Task: estimate the rev-vdW-DF2//r²SCAN+rVV10 result for the reaction [C6H6N]* + TaCl5 → Cl* + [C6H6N]TaCl4* at a full inhibitor layer of aniline (bound by aniline → C6H6N* + ½ H2; 2.7 per nm²) on clean (110) facet of W (1.48 nm² surface unit cell) (remark: not checked against measurements; an unconfirmed saddle).
Answer: E_TS relative to the separated reactants -0.86 eV and E_a from the adsorbed state 0.19 eV

Q: What does optB88-vdW//r²SCAN+rVV10 give for tricarbonyl(trimethylenemethane)ruthenium adsorbed on a full inhibitor layer of isopropanol (bound by iPrOH → C3H7O* + ½ H2; 5.0 per nm²) on clean TiN (100) facet (1.78 nm² surface unit cell) (remark: not checked against measurements)?
A: The molecular ΔE_ads (negative for binding) is -0.57 eV.

Q: What does rev-vdW-DF2//r²SCAN+rVV10 give for the reaction Ru(PhEt)(Et-chd) → Ru(PhEt)* + Et-chd (Ru(PhEt)(Et-chd) = (1-ethyl-1,4-cyclohexadiene)(ethylbenzene)ruthenium) on a-Si2N2O with NH2, OH and NH surface densities of 1.7, 3.4 and 3.4 nm⁻² (1.18 nm² surface unit cell) (remark: not checked against measurements; its edge-sharing tetrahedra may be unusually reactive; one patch of a glass that a learned potential made; the slab has a lower form)?
A: The overall reaction energy, separated reactants to separated products is 1.81 eV.

Task: estimate the transition-state theory on rev-vdW-DF2//r²SCAN+rVV10 result for the reaction Al(iBu)3 → Al(iBu)2* + iBu* (Al(iBu)3 = triisobutylaluminium) at a full inhibitor layer of aniline (bound by aniline → C6H6N* + ½ H2; 1.9 per nm²) on clean (0001) facet of Ru (lateral cell area 1.57 nm², under 10 Pa of gas) (remark: not checked against measurements; an unconfirmed saddle; the product can fall back, so it assumes a further step that takes 1 s; with estimated vibrations).
Answer: log10 of the site-normalized net reaction rate in s⁻¹ at 150 °C, with competing channels neglected -9.6, log10 of the site-normalized net reaction rate in s⁻¹ at 250 °C, with competing channels neglected -7.7 and log10 of the site-normalized net reaction rate in s⁻¹ at 350 °C, with competing channels neglected -7.4

Q: What does transition-state theory on rev-vdW-DF2//r²SCAN+rVV10 give for the reaction Ru(EtCp)(dmpd) → Ru(dmpd)* + EtCp* (Ru(EtCp)(dmpd) = (2,4-dimethylpentadienyl)(ethylcyclopentadienyl)ruthenium) at a full inhibitor layer of aniline (bound by aniline → C6H6N* + ½ H2; 5.4 per nm²) on clean (111) facet of Cu (lateral cell area 1.48 nm², under 10 Pa of gas) (remark: not checked against measurements; a surface atom is drawn up, over an unknown barrier; from a constrained structure, not a true saddle; with estimated vibrations)?
A: The Arrhenius activation energy for reaction from the adsorbed state (250 °C) is 3.16 eV, the log10(k/s⁻¹) from the adsorbed state at 250 °C is -16.8 and the log10 of the reactive sticking coefficient at 250 °C is -32.4.

Task: estimate the transition-state theory on optB88-vdW//r²SCAN+rVV10 result for the reaction MoO2Br* + H2 → MoHO2* + HBr on AlN(0001) surface (3/4 ML NH2 + 1/4 ML NH3 atop Al) bearing N-MoO2Br* formed from N-H* and MoO2Br2 with release of HBr (lateral cell area 1.00 nm², under 10 Pa of gas) (remark: not checked against measurements; an unconfirmed saddle; the adsorbed by-product has given its proton to another atom; the polar slab has an unscreened field; the precursor's own reaction is doubtful; with estimated vibrations).
Answer: log10 of the site-normalized net reaction rate in s⁻¹ at 150 °C, with competing channels neglected -14.5, log10 of the site-normalized net reaction rate in s⁻¹ at 250 °C, with competing channels neglected -11.0, log10 of the site-normalized net reaction rate in s⁻¹ at 350 °C, with competing channels neglected -8.5 and log10 of the site-normalized net reaction rate in s⁻¹ at 450 °C, with competing channels neglected -6.8

Task: estimate the rev-vdW-DF2//r²SCAN+rVV10 result for the reaction Si-H* + Ru(EtCp)2 → Si-Ru(EtCp)* + EtCpH (Ru(EtCp)2 = bis(ethylcyclopentadienyl)ruthenium) on H-terminated Si0.5Ge0.5(100)-(2×1) (one H per dimer atom) (1.22 nm² surface unit cell) (remark: not checked against measurements; one random arrangement of the alloy).
Answer: reaction energy to the adsorbed products, relative to the separated reactants 0.86 eV, overall reaction energy, separated reactants to separated products 2.06 eV and reaction energy for desorption of the gaseous product 1.20 eV

Task: estimate the transition-state theory on HSE06-D3(BJ)//r²SCAN+rVV10 result for the reaction Ru(tmm)(CO)3 → RuC7H6O3* (in which the surface's O-H bond parts; Ru(tmm)(CO)3 = tricarbonyl(trimethylenemethane)ruthenium) at a full inhibitor layer of butanethiol (bound by BuSH + OH* → C4H9S* + H2O; 5.8 per nm²), less one molecule per cell, on hydroxylated hexagonal La2O3(0001) slab with a surface OH concentration of 10.0 nm⁻² (lateral cell area 1.20 nm², under 10 Pa of gas) (remark: not checked against measurements; a higher saddle may lie on the way; an unconfirmed saddle; other bonds change too; the slab has a lower form; the surface has many forms, and lower ones may exist; with estimated vibrations).
Answer: log10 of the rate constant of the reverse reaction in s⁻¹ at 250 °C 11.3

Q: What does r²SCAN+rVV10 give for the reaction O-[C2H6ClSi]* + Hf(NMe2)4 → O-Hf(NMe2)3* + [C2H6ClSi]NMe2 (Hf(NMe2)4 = tetrakis(dimethylamido)hafnium) at a full inhibitor layer of dichlorodimethylsilane (bound by SiMe2Cl2 + H* → SiC2H6Cl* + HCl; 3.3 per nm²), less one molecule per cell, on amorphous HfO2 with 6.7 OH per 100 Å² of surface (1.19 nm² surface unit cell) (remark: an unconfirmed saddle; one patch of a glass that a learned potential made)?
A: The net Bader charge of the reacting O atom at the TS is -1.32 e, the net Bader charge of the reacting Si atom at the TS is 2.98 e, the net Bader charge of the reacting Hf atom at the TS is 2.53 e and the net Bader charge of the reacting N atom at the TS is -1.49 e.

Task: estimate the optB88-vdW//r²SCAN+rVV10 result for the reaction C5H4N* + H2 → pyridine + H* at a full inhibitor layer of pyridine (bound by pyridine → C5H4N* + ½ H2; 4.2 per nm²) on clean (111) facet of Pt (1.67 nm² surface unit cell) (remark: r2SCAN+rVV10 missed its lab check on layers' densities and losses).
Answer: reaction energy for desorption of the gaseous product 1.04 eV

Q: What does optB88-vdW//r²SCAN+rVV10 give for Co(CO)3(NO) adsorbed on a full inhibitor layer of (dimethylamino)trimethylsilane (bound by SiMe3(NMe2) + H* → SiC3H9* + C2H7N; 2.8 per nm²), less one molecule per cell, on amorphous SiO2 with 4.1 OH per 100 Å² of surface (1.45 nm² surface unit cell) (remark: not checked against measurements; one patch of a glass that a learned potential made; the slab has a lower form)?
A: The molecular ΔE_ads (negative for binding) is -0.73 eV.

Q: What does optB88-vdW//r²SCAN+rVV10 give for the reaction O-H* + Mo(cht)(CO)3 → O-Mo(CO)3(cht·H)* (Mo(cht)(CO)3 = tricarbonyl(cycloheptatriene)molybdenum) on wurtzite CoO(0001) with 5.7 bridging OH per nm² (a model of cobalt's native oxide) (1.40 nm² cell) (remark: not checked against measurements; this method nearly closes the oxide's gap)?
A: The reaction energy to the adsorbed products, relative to the separated reactants is -0.73 eV.